Compound	Theory	Remark	Result
asymmetric 26.5° grain boundary (7 -12 4)/(-13 -6 2) (Σ19) in fcc Cu	r2SCAN	may depend on the cell's size	r_max of the interstitial voids (to the nearest nucleus) 1.98 angstrom
bcc W Σ19[1-10](116) STGB	r2SCAN	-	r_max of interstitial sites (site centre to nearest nucleus) 2.26 angstrom
Σ73 (981)[-111] symmetric tilt grain boundary in fcc Ir	r2SCAN	a lower structure may exist	r_max of interstitial sites (site centre to nearest nucleus) 2.16 angstrom
the Σ33 (225)[1-10] symmetric tilt grain boundary in bcc Mo	r2SCAN	-	r_max of interstitial sites (site centre to nearest nucleus) 2.15 angstrom
Σ17 symmetric tilt grain boundary with boundary plane (223) and tilt axis [1-10] in NiAl (CsCl structure)	r2SCAN	may depend on the cell's size	r_max of interstitial sites (site centre to nearest nucleus) 2.04 angstrom
asymmetric Σ5 (740)/(810) [001] tilt boundary in fcc rhodium	r2SCAN	-	r_max of interstitial sites (site centre to nearest nucleus) 2.19 angstrom
Σ5 (210)[001] symmetric tilt grain boundary in CsCl-type RuAl	r2SCAN	-	r_max of interstitial sites (site centre to nearest nucleus) 2.08 angstrom
hcp Ru (50-52)[1-210] symmetric tilt grain boundary	r2SCAN	-	r_max of interstitial sites (site centre to nearest nucleus) 2.12 angstrom